formula  case  functional  remark  formation energy (against Ru(s), HF(g), PH3(g) and H2(g)) [eV]  change in adsorption energy from the clean surface (positive if weaker) [eV]
RuH(PF<sub>3</sub>)* on CsCl-structured RuSi(110), Ru/Si-terminated, precovered with 12.3 Si nm⁻²  surface cell area 0.97 nm²  rev-vdW-DF2  this method missed its lab check on clean surfaces; the surface itself rearranges  -3.27  -1.33